Computed values

Calculations on an O atom (bonded to 3 Ga; 2.71 Å from the defect) at an O vacancy holding one H (charge +1; as H on metal; the missing O was bonded to 1 In, 2 Ga and 1 Zn; nearest metals Zn at 2.0 Å, Ga at 2.2 Å, In at 2.3 Å, Zn at 3.3 Å and Ga at 3.4 Å) in InGaZnO4 in the amorphous state with r²SCAN (remark: such values missed their lab check; a learned potential made the glass; includes a lasting rearrangement of the glass) yield a quadrupole coupling C_Q of ¹⁷O of 5.86 MHz and a field-gradient asymmetry η of 0.20.